Calculated properties

Q: What does rev-vdW-DF2 give for the band of the Si-O stretch of OH bonded to Si (4 modes per cell) at the reacting site after the step O-H* + SiMe3(NMe2) → O-SiMe3* + HNMe2 on Si(111)–OH at 100% coverage of the Si atop sites (in-plane cell area of 1.2 nm²) (remark: an idealized termination; the product may have lower forms)?
A: The mean harmonic wavenumber weighted by IR intensity is 782 1/cm.

Task: estimate the r2SCAN ΔSCF on r2SCAN+rVV10 geometries result for a C atom (in a molecule with no bond to the surface; bonded to 2 N) of intact adsorbed 1,3-dimethylimidazol-2-ylidene on hydroxylated α-Al2O3(0001) surface with 15.3 bridging OH groups per nm² (adsorbate coverage of 0.73 per nm²).
Answer: C 1s core-level binding energy (CLBE, from the surface's pre-adsorption vacuum level, aligned to one measured peak) 289.82 eV